Within r²SCAN, trigonal TiPd3Cu2(01-11) (No. 164) is found to have a specific surface energy of 1.56 J m⁻². monoclinic Ir5Si4(100) (No. 11) was studied in r²SCAN, where its specific surface energy equals 2.10 J m⁻². Within r²SCAN, the (001) surface of BeRh2O4 (Pnma) is found to have a specific surface energy of 1.53 J m⁻². Within r²SCAN, tetragonal AgScHfSe4(110) (No. 91) is found to have a specific surface energy of 0.47 J m⁻². orthorhombic NiIn4(221) (No. 64) (no spin) was studied in r2SCAN+rVV10, where its specific surface energy equals 0.75 J m⁻². Within r²SCAN, monoclinic Cu7TiTa7TcN16(130) (No. 12) (remark: perhaps lowered by a distortion) is found to have a specific surface energy of 1.09 J m⁻². Within r²SCAN, hexagonal Ti5Si3C(21-32) (No. 193) is found to have a specific surface energy of 2.39 J m⁻². rhombohedral Na4Sn3GeP4(0001) (No. 160) was studied in r2SCAN+rVV10, where its specific surface energy equals 0.53 J m⁻². Within r²SCAN, the (100) surface of Zr2ON2 (Fddd) is found to have a specific surface energy of 0.99 J m⁻². orthorhombic GaZr4N4(010) (No. 63) was studied in r²SCAN, where its specific surface energy equals 0.77 J m⁻². Within r²SCAN, tetragonal Ti4Ge3Sb5(100) (No. 111) is found to have a specific surface energy of 0.98 J m⁻². orthorhombic SrGa2SeS3(100) (No. 70) was studied in r²SCAN, where its specific surface energy equals 0.52 J m⁻².